{"compound": "silicon nitride", "space_group": "P6_3/m, no. 176", "system": "β-Si3N4-type structure, in tension along [2-1-13], other stresses relaxed", "method": "RPBE", "true tensile stress (at 15% tensile strain) [GPa]": 37.7, "true tensile stress (at 17.5% tensile strain) [GPa]": 41.7, "true tensile stress (at 18.8% tensile strain) [GPa]": 42.6, "true tensile stress (at 19.4% tensile strain) [GPa]": 42.7, "true tensile stress (at 19.7% tensile strain) [GPa]": 42.3, "true tensile stress (at 20% tensile strain) [GPa]": 29.6}
{"compound": "SrTiO3", "space_group": "Pm-3m", "system": "cubic perovskite structure, in tension along [100], other stresses relaxed", "method": "RPBE", "remark": "in r2SCAN the structure is unstable, or nearly so, even before it's strained", "true tensile stress (at 15% tensile strain) [GPa]": 17.2, "true tensile stress (at 17.5% tensile strain) [GPa]": 17.9, "true tensile stress (at 20% tensile strain) [GPa]": 18.3, "true tensile stress (at 22.5% tensile strain) [GPa]": 18.5, "true tensile stress (at 25% tensile strain) [GPa]": 18.4, "true tensile stress (at 27.5% tensile strain) [GPa]": 18.1}
{"compound": "Ta", "space_group": "Im-3m", "system": "in uniaxial strain normal to (100), lateral lattice held", "method": "DFT (PBEsol)", "true tensile stress (at 1.2% tensile strain) [GPa]": 3.30, "true tensile stress (at 3% tensile strain) [GPa]": 7.80, "true tensile stress (at 6% tensile strain) [GPa]": 14.2, "true tensile stress (at 9% tensile strain) [GPa]": 19.4, "true tensile stress (at 12% tensile strain) [GPa]": 23.5, "true tensile stress (at 15% tensile strain) [GPa]": 26.9}
{"compound": "AlN", "space_group": "P63mc", "system": "ordered alloy with Mg on 1 of 8 Al sites, wurtzite structure, neutral Al7MgN8 cell of symmetry P3m1, in tension along [0001], other stresses relaxed", "method": "DFT (r2SCAN)", "true tensile stress (at 14.2% tensile strain) [GPa]": 37.9, "true tensile stress (at 14.7% tensile strain) [GPa]": 38.2, "true tensile stress (at 15% tensile strain) [GPa]": 38.4, "true tensile stress (at 15.3% tensile strain) [GPa]": 37.8}
{"compound": "CoSi2", "space_group": "Fm-3m", "system": "fluorite-type structure, under a constant hydrostatic pressure of 4 GPa, in tension along [100], other stresses relaxed, stress and strain counted from the hydrostatic state", "method": "RPBE", "remark": "past the first instability in r2SCAN", "true tensile stress (at 30% tensile strain) [GPa]": 28.1, "true tensile stress (at 32.5% tensile strain) [GPa]": 30.2, "true tensile stress (at 35% tensile strain) [GPa]": 32.1, "true tensile stress (at 37.5% tensile strain) [GPa]": 33.6, "true tensile stress (at 40% tensile strain) [GPa]": 34.9, "true tensile stress (at 42.5% tensile strain) [GPa]": 36.0}
{"compound": "LiNbO3", "space_group": "R3c", "system": "LiNbO3-type structure, in tension along [10-1-1], other stresses relaxed", "method": "DFT (PBEsol)", "true tensile stress (at 1% tensile strain) [GPa]": 1.49, "true tensile stress (at 2.5% tensile strain) [GPa]": 3.45, "true tensile stress (at 5% tensile strain) [GPa]": 5.97, "true tensile stress (at 7.5% tensile strain) [GPa]": 7.42, "true tensile stress (at 8.8% tensile strain) [GPa]": 7.59, "true tensile stress (at 10% tensile strain) [GPa]": 7.46}
{"compound": "titanium disilicide", "space_group": "Fddd, no. 70", "system": "C54 structure, axes b < a < c, in tension along [100], other stresses relaxed", "method": "DFT (r2SCAN)", "true tensile stress (at 1% tensile strain) [GPa]": 3.13, "true tensile stress (at 2.5% tensile strain) [GPa]": 7.36, "true tensile stress (at 5% tensile strain) [GPa]": 13.1, "true tensile stress (at 7.5% tensile strain) [GPa]": 17.3, "true tensile stress (at 8.8% tensile strain) [GPa]": 19.0, "true tensile stress (at 10% tensile strain) [GPa]": 20.3}
{"compound": "indium", "space_group": "I4/mmm, no. 139", "system": "body-centred tetragonal structure, in tension along [001], other stresses relaxed", "method": "DFT (PBEsol)", "remark": "in r2SCAN the structure is unstable, or nearly so, even before it's strained", "true tensile stress (at 15% tensile strain) [GPa]": 3.15, "true tensile stress (at 17.5% tensile strain) [GPa]": 3.64, "true tensile stress (at 20% tensile strain) [GPa]": 4.07, "true tensile stress (at 22.5% tensile strain) [GPa]": 4.45, "true tensile stress (at 25% tensile strain) [GPa]": 4.80, "true tensile stress (at 27.5% tensile strain) [GPa]": 5.09}